Simulation summary

ScOF in Fddd
functional: r2SCAN shifted to the HSE06 gap
onset of direct absorption at 1 per μm: 6.76 eV
calculated onset above band gap: 0.10 eV
onset of direct absorption at 10 per μm: 6.97 eV
direct absorption at 589 nm: 0.00 per μm
efficiency of an ideal solar cell 0.5 μm thick by direct absorption: 0.0 %

KRbSiSeS2 in #12
functional: r2SCAN+rVV10 shifted to the HSE06 gap
onset of direct absorption at 1 per μm: 4.07 eV
calculated onset above band gap: 0.66 eV
onset of direct absorption at 10 per μm: 4.64 eV
direct absorption at 589 nm: 0.00 per μm
efficiency of an ideal solar cell 0.5 μm thick by direct absorption: 0.1 %

SnCdCl4 in #10
functional: r2SCAN+rVV10 shifted to the HSE06 gap
onset of direct absorption at 1 per μm: 4.03 eV
calculated onset above band gap: 0.30 eV
onset of direct absorption at 10 per μm: 4.35 eV
direct absorption at 589 nm: 0.00 per μm
efficiency of an ideal solar cell 0.5 μm thick by direct absorption: 0.0 %

CsNa2BiCl6 in R3
functional: r2SCAN+rVV10 shifted to the HSE06 gap
onset of direct absorption at 1 per μm: 5.18 eV
calculated onset above band gap: 0.16 eV
onset of direct absorption at 10 per μm: 5.18 eV
direct absorption at 589 nm: 0.00 per μm
efficiency of an ideal solar cell 0.5 μm thick by direct absorption: 0.0 %